| Formula | Theory | K_0 [GPa] |
|---|---|---|
| henmilite (Ca2CuB2O12H12) | DFT (r2SCAN) | 43 |